First-principles data

According to LAK with a full core hole on r2SCAN geometries, an O atom (of a hydroxyl; neighbours Ga at 1.88 Å (which has 4 O), Zn at 2.07 Å (5 O), Zn at 2.27 Å (5 O); H at 1.001 Å; 1.0 Å from the defect) at interstitial H (charge +1; as a hydroxyl; nearest metals Ga at 2.2 Å, Zn at 2.4 Å, Zn at 2.5 Å, Zn at 2.6 Å and Ga at 2.7 Å) in a-GaZnO (Ga:Zn = 1:1) (broadened by 1 eV, energy scale aligned to the experimental peak of ZnO) (remark: not checked against measurements; a learned potential made the glass) has a peak cross-section of the O K-edge absorption (the only peak) of 1.49 Mb.

At the LAK with a full core hole on r2SCAN geometries level, an O atom (neighbours Zn at 2.06 Å (which has 4 O), In at 2.12 Å (5 O), In at 2.17 Å (6 O), In at 2.37 Å (6 O)) in a-InZnO (In:Zn = 2:1) (pristine, quenched model 6, 1 eV broadening, energies calibrated against the measured ZnO peak) (remark: not checked against measurements; a learned potential made the glass) shows a peak cross-section of the O K-edge absorption (1st of 4 peaks) of 0.92 Mb, a peak cross-section of the O K-edge absorption (2nd of 4 peaks) of 0.76 Mb, a peak cross-section of the O K-edge absorption (3rd of 4 peaks) of 0.42 Mb and a peak cross-section of the O K-edge absorption (4th of 4 peaks) of 0.34 Mb.

According to LAK with a full core hole on r2SCAN geometries, an O atom (neighbours In at 2.10 Å (which has 6 O), In at 2.15 Å (5 O), In at 2.19 Å (4 O), In at 2.25 Å (5 O)) in amorphous In-Ga-Zn-O (In:Ga:Zn = 2:1:1) (pristine, quenched model 7, 1 eV broadening, energies calibrated against the measured ZnO peak) (remark: not checked against measurements; a learned potential made the glass) has a peak cross-section of the O K-edge absorption (1st of 5 peaks) of 0.97 Mb, a peak cross-section of the O K-edge absorption (2nd of 5 peaks) of 0.77 Mb, a peak cross-section of the O K-edge absorption (3rd of 5 peaks) of 0.64 Mb, a peak cross-section of the O K-edge absorption (4th of 5 peaks) of 0.37 Mb and a peak cross-section of the O K-edge absorption (5th of 5 peaks) of 0.39 Mb.

According to r2SCAN with half a core hole, an O atom (neighbours Ga at 1.87 Å (which has 4 O), Ga at 1.94 Å (5 O), Ga at 1.96 Å (5 O)) in a-InGaO (In:Ga = 1:5) (pristine, quenched model 7, 1 eV broadening, energies calibrated against the measured ZnO peak) (remark: not checked against measurements; a learned potential made the glass) has a peak cross-section of the O K-edge absorption (1st of 3 peaks) of 1.17 Mb, a peak cross-section of the O K-edge absorption (2nd of 3 peaks) of 1.00 Mb and a peak cross-section of the O K-edge absorption (3rd of 3 peaks) of 0.90 Mb.

At the r2SCAN with half a core hole level, an O atom (of a hydroxyl; neighbours Ga at 1.88 Å (which has 4 O), In at 2.23 Å (6 O); H at 0.992 Å; 0.99 Å from the defect) at interstitial H (charge +1; as a hydroxyl; nearest metals Ga at 2.5 Å, Ga at 2.5 Å, In at 2.8 Å, In at 2.8 Å and Ga at 3.2 Å) in InGaZnO4 in the amorphous phase (broadened by 1 eV, energy scale aligned to the experimental peak of ZnO) (remark: not checked against measurements; a learned potential made the glass; includes a lasting rearrangement of the glass) shows a peak cross-section of the O K-edge absorption (1st of 3 peaks) of 0.64 Mb, a peak cross-section of the O K-edge absorption (2nd of 3 peaks) of 1.51 Mb and a peak cross-section of the O K-edge absorption (3rd of 3 peaks) of 0.57 Mb.

At the r2SCAN with half a core hole level, an O atom (of a hydroxyl; neighbours Ga at 1.84 Å (which has 4 O), Ga at 1.93 Å (5 O); H at 1.008 Å; 1.01 Å from the defect) at interstitial H (charge +1; as a hydroxyl; nearest metals Ga at 2.3 Å, Ga at 2.5 Å, Ga at 2.5 Å, Ga at 2.7 Å and Zn at 2.8 Å) in a-GaZnO (Ga:Zn = 2:1) (broadened by 1 eV, energy scale aligned to the experimental peak of ZnO) (remark: not checked against measurements; a learned potential made the glass; includes a lasting rearrangement of the glass) shows a peak cross-section of the O K-edge absorption (1st of 2 peaks) of 0.95 Mb and a peak cross-section of the O K-edge absorption (2nd of 2 peaks) of 1.44 Mb.

At the r2SCAN with a full core hole level, an O atom (neighbours In at 2.15 Å (which has 6 O), In at 2.20 Å (5 O), In at 2.25 Å (6 O), In at 2.28 Å (6 O)) in In2O3 in the amorphous phase (pristine, quenched model 6, 1 eV broadening, energies calibrated against the measured ZnO peak) (remark: not checked against measurements; a learned potential made the glass) shows a peak cross-section of the O K-edge absorption (1st of 4 peaks) of 1.17 Mb, a peak cross-section of the O K-edge absorption (2nd of 4 peaks) of 0.60 Mb, a peak cross-section of the O K-edge absorption (3rd of 4 peaks) of 0.65 Mb and a peak cross-section of the O K-edge absorption (4th of 4 peaks) of 0.47 Mb.

At the r2SCAN with half a core hole level, an O atom (neighbours Zn at 1.92 Å (which has 4 O), Zn at 1.95 Å (4 O), Zn at 2.02 Å (4 O), In at 2.15 Å (6 O)) in a-InZnO (In:Zn = 1:3) (pristine, quenched model 6, 1 eV broadening, energies calibrated against the measured ZnO peak) (remark: not checked against measurements; a learned potential made the glass) shows a peak cross-section of the O K-edge absorption (1st of 2 peaks) of 0.95 Mb and a peak cross-section of the O K-edge absorption (2nd of 2 peaks) of 1.01 Mb.